[Hf(C3H2O4)(H2O)6]²⁺ complex in water, square antiprismatic, singlet, ligand bound by 2 carboxyl O; ligand, in any protonation state: malonate by ωB97M-V/SMD//B3LYP-D4 with no outer waters -> IAO-derived charge on the hafnium atom 1.82 e, intrinsic atomic orbital charge on the malonate ligand -1.18 e, IAO charge per coordinated H2O (avg.) 0.23 e, intrinsic atomic orbital (IAO) charge of the most positive hydrogen 0.451 e
neutral complex [Hf(NO3)(OH)3(H2O)3] in water, capped octahedral, singlet, ligand bound by 1 O; ligand, in any protonation state: nitrate by ωB97M-V/SMD//B3LYP-D4 with no outer waters -> IAO-derived charge on the hafnium atom 1.73 e, sum of IAO partial charges over the atoms of the NO3 ligand -0.72 e, IAO charge per coordinated H2O (avg.) 0.17 e, average OH ligand charge (IAO) -0.50 e, intrinsic atomic orbital (IAO) charge of the most positive hydrogen 0.439 e
aqueous [HfF2(OH)4]²⁻, octahedral, singlet by ωB97M-V/SMD//B3LYP-D4 with no outer waters -> IAO-derived charge on the hafnium atom 1.69 e, mean IAO charge of the coordinated fluorine atoms -0.66 e, average OH ligand charge (IAO) -0.59 e, intrinsic atomic orbital (IAO) charge of the most positive hydrogen 0.378 e
aqueous [HfCl(OH)5]²⁻, octahedral, singlet by ωB97M-V/SMD//B3LYP-D4 with no outer waters -> IAO-derived charge on the hafnium atom 1.57 e, partial charge of the coordinated chlorine atom in the intrinsic atomic orbital basis -0.69 e, average OH ligand charge (IAO) -0.58 e, intrinsic atomic orbital (IAO) charge of the most positive hydrogen 0.381 e
[Hf(NH3)(OH)2(H2O)5]²⁺ complex in water, triangular dodecahedron, spin multiplicity 1 by ωB97M-V/SMD//B3LYP-D4 with no outer waters -> IAO-derived charge on the hafnium atom 1.73 e, intrinsic atomic orbital charge on the ammonia ligand 0.25 e, IAO charge per coordinated H2O (avg.) 0.19 e, average OH ligand charge (IAO) -0.47 e, intrinsic atomic orbital (IAO) charge of the most positive hydrogen 0.443 e
[HfF3(OH)3]²⁻(aq), octahedral, S = 0 by ωB97M-V/SMD//B3LYP-D4 with no outer waters -> IAO-derived charge on the hafnium atom 1.73 e, mean IAO charge of the coordinated fluorine atoms -0.65 e, average OH ligand charge (IAO) -0.59 e, intrinsic atomic orbital (IAO) charge of the most positive hydrogen 0.379 e
aqueous [Hf(C6H6O7)(H2O)5]²⁺, dodecahedral, singlet, ligand bound by 1 alcohol OH and 2 carboxyl O, protonated at carboxyl O and coordinated alcohol O; ligand, in any protonation state: citrate by ωB97M-V/SMD//B3LYP-D4 with no outer waters -> IAO-derived charge on the hafnium atom 1.80 e, intrinsic atomic orbital charge on the citrate ligand -0.96 e, IAO charge per coordinated H2O (avg.) 0.23 e, intrinsic atomic orbital (IAO) charge of the most positive hydrogen 0.455 e
HfF3(H2O)5⁺ (aq), triangular dodecahedron, spin multiplicity 1 by ωB97M-V/SMD//B3LYP-D4 with no outer waters (remark: a structure keeps a stray imaginary mode) -> IAO-derived charge on the hafnium atom 1.84 e, mean IAO charge of the coordinated fluorine atoms -0.59 e, IAO charge per coordinated H2O (avg.) 0.19 e, intrinsic atomic orbital (IAO) charge of the most positive hydrogen 0.443 e